Simulation summary

When Cr4VW3 (P4/mmm, tetragonal) is calculated with DFT (r2SCAN), the density of states within about 0.4 eV of the Fermi level is 0.529 states/eV per atom.